Computed values

Task: estimate the WC result for BaAgIn6 (space group P4/mmm).
Answer: average volume per atom 27.3 Å³/atom

Task: estimate the PET-OMAD-S (machine-learned potential) result for K2YBiS4 (space group P2/m).
Answer: isotropic shear modulus μ (Hill approximation) 26.30 GPa, isotropic Young's modulus in the Voigt–Reuss–Hill (VRH) scheme 65.40 GPa, Poisson's ratio (Hill) 0.243, longitudinal wave velocity of the polycrystalline aggregate 4.369 km s⁻¹, polycrystalline transverse sound velocity 2.545 km s⁻¹ and elastic Debye temperature θD 284.5 K

Q: What does PBEsol give for RhRu7 (space group Fm-3m)?
A: The average volume per atom is 13.4 Å³/atom.

Task: estimate the HSE06 result for RbFeCl3 (space group Pm-3m) (under uniaxial strain of +0.75% in the [001] direction) (remark: doubtful).
Answer: calculated energy band gap 3.40 eV

Q: What does PBEsol give for YAuPb (space group P63/mmc)?
A: The incompressibility is 79 GPa.

Q: What does HSE06 give for SmSF (space group P4/nmm) (pressure: 12 GPa)?
A: The maximum local spin moment is 4.913 μ_B.

Task: estimate the r²SCAN+D3(BJ) result for C9H5N (space group P-1) (under biaxial strain of +1.5% in the (001) plane, other dimensions fixed) (remark: doubtful: a control may not isolate what it is meant to, or may not be quite as described).
Answer: me* 2.08 m0

Task: estimate the HSE06 result for ZrRuCoMg (space group F-43m) (on the lattice of ZrRuCoAl).
Answer: spin polarization ratio near the Fermi energy -68.36 % and maximum local spin moment 1.465 μ_B